{"formula": "Ge4S6SeTe", "sg": "R3m", "xc": "HSE06", "calculated band gap [eV]": 0.00}
{"formula": "LuGa2Ge2", "sg": "I4/mmm", "xc": "HISS", "volume [Å³ per atom]": 20.0}
{"formula": "Ti2Ag3", "sg": "C2/m", "xc": "r2SCAN", "remark": "doubtful: two programs disagree under PBEsol", "net magnetization [μB/atom]": 0.66}
{"formula": "Ga2Al2N3P", "sg": "P3m1", "case": "+1.6% biaxial strain parallel to (0001), zero out-of-plane strain", "xc": "PET-OMat-S (machine-learned potential)", "ΔE vs. the undeformed cell [meV/atom]": 6.250, "average in-plane normal stress (+ tensile, − compressive) [GPa]": 4.658}
{"formula": "Sn2Si3C4Ge", "sg": "R3m", "case": "under 6 GPa", "xc": "SCAN", "calculated band gap [eV]": 0.00}
{"formula": "Ti2WAu", "sg": "Ama2", "xc": "PET-OMAD-S (machine-learned potential)", "ΔHf [eV/atom]": -0.20}
{"formula": "Fe2CoIr6", "sg": "P-31m", "case": "(0001) in-plane biaxial strain of +4.5%", "xc": "PBEsol", "remark": "without LO-TO splitting", "highest Γ-point phonon frequency [cm⁻¹]": 282}
{"formula": "WPtHg", "sg": "P4/nmm", "xc": "r2SCAN", "calculated band gap [eV]": 0.00}
{"formula": "Na2BaSnCl6", "sg": "R3", "xc": "PBEsol", "remark": "without LO-TO splitting", "highest Γ-point phonon frequency [cm⁻¹]": 214}
{"formula": "CaSn2Br6", "sg": "R-3m", "case": "on the lattice of CaPb2Br6", "xc": "r2SCAN+rVV10", "calculated Eg (direct) [eV]": 2.487}
{"formula": "magnesium ditantalate (MgTa2O6)", "sg": "Imm2", "xc": "PBEsol", "remark": "without LO-TO splitting", "highest Γ-point phonon frequency [cm⁻¹]": 924}
{"formula": "NaRb2TlF6", "sg": "R-3", "xc": "DD-r2SCANH", "calculated band gap [eV]": 8.98}
{"formula": "Cu2PSe4", "sg": "I-42m", "xc": "PBEsol", "lowest ω_opt(Γ) (< 0 if imaginary) [cm⁻¹]": 65.92, "basal-plane resistivity due to electron-phonon scattering at 300 K [uOhm cm]": 111.7, "c-axis electron-phonon resistivity at 300 K [uOhm cm]": 98.45, "electron-phonon coupling strength λ": 0.648, "mean free path of electrons at 300 K [nm]": 1.945}
{"formula": "V3N2", "sg": "R-3c", "xc": "HSE06", "volume [Å³ per atom]": 9.5}
{"formula": "GaAlSe3", "sg": "R3c", "xc": "r2SCAN", "remark": "without LO-TO splitting", "highest Γ-point phonon frequency [cm⁻¹]": 306}
{"formula": "Au4AgSn3", "sg": "Pmm2", "case": "-1% uniaxial deformation along [001]", "xc": "HSE06", "volume [Å³ per atom]": 22.2}
{"formula": "Mg2RuIn3", "sg": "R-3m", "xc": "HSE06", "second-order elastic constant C33 [GPa]": 175.7, "second-order elastic constant C44 [GPa]": 54.27, "highest Γ-point phonon frequency of the simulation cell [cm⁻¹]": 264.7, "ν (Hill average)": 0.305, "longitudinal wave speed cL in a polycrystal [km s⁻¹]": 4.392, "S-wave velocity of the polycrystalline material [km s⁻¹]": 2.327}
{"formula": "Ba2Zn2Al", "sg": "Immm", "xc": "r2SCAN", "lowest ω_opt(Γ) (< 0 if imaginary) [cm⁻¹]": 52.05}
{"formula": "InAl3N3As", "sg": "Pm", "xc": "LAK", "D(E) averaged from about 0.2 eV below to about 0.2 eV above EF [states/eV per atom]": 0.032}
{"formula": "Au3NbSe2STe", "sg": "Cm", "xc": "r2SCAN", "me* [m₀]": 0.26}
{"formula": "TlHF2", "sg": "R-3m", "xc": "HSE06+BSE", "lowest direct exciton binding energy [eV]": 1.041, "optical gap (lowest bright exciton) [eV]": 4.488, "refractive index at 589 nm including excitonic effects": 1.817}
{"formula": "CaAgN", "sg": "P42/mmc", "xc": "r2SCAN", "volume [Å³ per atom]": 17.5}
{"formula": "zinc pyroarsenate (Zn2As2O7)", "sg": "C2/m", "case": "lattice fixed to that of Mn2As2O7", "xc": "r2SCAN", "calculated band gap [eV]": 2.65}
{"formula": "ZrTi5N6", "sg": "P-3m1", "xc": "HSE06", "D(E) averaged from about 0.4 eV below to about 0.4 eV above EF [states/eV per atom]": 0.331}
{"formula": "CaSnC4N4S4", "sg": "C2", "xc": "PBEsol", "bulk modulus [GPa]": 30}
{"formula": "In2GaTeSe2", "sg": "P3m1", "case": "+0.8% uniaxial deformation along [11-20]", "xc": "r2SCAN+D3(BJ)", "lowest ω_opt(Γ) (< 0 if imaginary) [cm⁻¹]": 13.41}
{"formula": "MgTi2Rh3", "sg": "P4/mmm", "xc": "r2SCAN+rVV10", "D(E) averaged from about 0.2 eV below to about 0.2 eV above EF [states/eV per atom]": 0.680}
{"formula": "HfZrS3Se", "sg": "Cm", "xc": "r2SCAN+D3(BJ)", "lowest ω_opt(Γ) (< 0 if imaginary) [cm⁻¹]": 63.31}
{"formula": "hexagonal CoNiP", "sg": "P-62m", "xc": "PBEsol+DMFT", "largest long-lived d-shell local moment in the paramagnetic state [μ_B]": 0.224, "largest unscreened (instantaneous) d-shell local moment [μ_B]": 1.394, "quasiparticle mass enhancement factor m*/mb": 1.431}
{"formula": "Cs3RbAs4H4", "sg": "P1", "case": "under 3 GPa", "xc": "HSE06", "distance from Cs to its farthest first-shell neighbor [Å]": 3.092, "volume strain εV [%]": -19.52}
{"formula": "ordered In0.5Al0.5", "sg": "Pmmn", "xc": "PBEsol", "volume [Å³ per atom]": 22.2}
{"formula": "CoIn2", "sg": "I4/mcm", "xc": "SevenNet-0 (machine-learned potential)", "second-order elastic constant C44 [GPa]": 17.21, "ν (Hill average)": 0.357, "longitudinal wave speed cL in a polycrystal [km s⁻¹]": 3.177, "S-wave velocity of the polycrystalline material [km s⁻¹]": 1.499, "Debye temperature from elastic constants [K]": 187.8}